Calculated properties

CF<sub>2</sub> adsorption on fluorinated rutile-phase TiO<sub>2</sub>(110) (5.2 F_t and 5.2 F_br per nm²), coverage 0.87 per nm², intact
functional: RPBE-D3//r2SCAN+rVV10
remark: not checked against measurements; depends on the slab's thickness; the surface is metastable, as it has a lower form; at best metastable, as a reacted form is lower in r2SCAN+rVV10
adsorption energy (negative if bound): 0.09 eV

NO adsorbate on hydroxylated hexagonal wurtzite ZnO(10-10) with surface densities of 3.0 nm⁻² terminal OH, 3.0 nm⁻² bridging OH and 3.0 nm⁻² H<sub>2</sub>O, coverage 0.75 per nm², intact
functional: HSE06-D3//r2SCAN+rVV10
remark: not checked against measurements
adsorption energy (negative if bound): -0.15 eV

SiH<sub>3</sub>Cl adsorbed on H-terminated Si(100)-(2×1) with one H per dimer atom, coverage 0.85 per nm², intact
functional: RPBE-D3//r2SCAN+rVV10
remark: not checked against measurements
adsorption energy (negative if bound): -0.24 eV

CF<sub>2</sub> on an a-SiO<sub>2</sub> surface with an OH density of 4.1 nm⁻², coverage 0.69 per nm², intact
functional: RPBE-D3//r2SCAN+rVV10
remark: the same calculation in r2SCAN+rVV10 missed its lab check; one small patch, and a learned potential made the glass; the surface is metastable, as it has a lower form; at best metastable, as a reacted form is lower in r2SCAN+rVV10
adsorption energy (negative if bound): -0.43 eV

Al(CH<sub>3</sub>CH(CH<sub>2</sub>)CH<sub>3</sub>)2Cl* on IrAl(110) with mixed Al/Ir termination
functional: rev-vdW-DF2
remark: this method missed its lab check; an adsorbate has partly split
adsorption energy (negative if bound): -2.25 eV
formation energy (against Al(s), CH4(g), HCl(g) and H2(g)): 1.76 eV

SiMe3(NMe2) adsorbed on bare monoclinic ZrO2(-111), coverage 0.75 per nm², intact
functional: HSE06-D3//r2SCAN+rVV10
remark: not checked against measurements
adsorption energy (negative if bound): -1.48 eV

CF<sub>2</sub> on a free-standing graphene monolayer, coverage 0.77 per nm², intact
functional: r2SCAN+rVV10
remark: not checked against measurements
adsorption energy (negative if bound): -0.21 eV

HMe-amd adsorbed on Si-terminated IrSi(011) (axes b < a < c), HMe-amd: N,N'-dimethylacetamidine
functional: optB88-vdW//rev-vdW-DF2
remark: the same calculation in rev-vdW-DF2 missed its lab check
adsorption energy (negative if bound): -2.23 eV
formation energy (against CH4(g), NH3(g) and H2(g)): 2.26 eV